Computed values

## LaNbO₄ (lanthanum orthoniobate) (P2/c, no. 13)
PBEsol results
mean distance d_avg of the 8 nearest atoms from the La site: 2.485 Å